Simulation summary

crystal  space group  method  G-modulus [GPa]  tensile modulus [GPa]
MgCo8CdB8  P2/c  DFT-r2SCAN  103  260
Ba4 Cu1 Ni1 O12 Ti2  C2/m  DFT-r2SCAN  53  138